DFT results

tetragonal calcium silicon nitride (CaSiN2) (space group I-42d) was studied in DFT (r2SCAN), where its enthalpy of formation equals -1.43 eV/atom.
Within r²SCAN+rVV10, triclinic O9 Y1 Zr4 (space group P1) is found to have an incompressibility of 198 GPa.
The oxygen vacancy (VO) in α-hafnium molybdate was studied in the study of a defect in DD-RSH-CAM (with r²SCAN+rVV10's lattice and size correction), where its EC − ED of the anion vacancy (DD-RSH-CAM) equals 0.74 eV.
a trigonal Al1 La1 N2(01-12) slab (space group P3_121) was studied in DFT (r2SCAN), where its surface formation energy equals 1.69 J m⁻².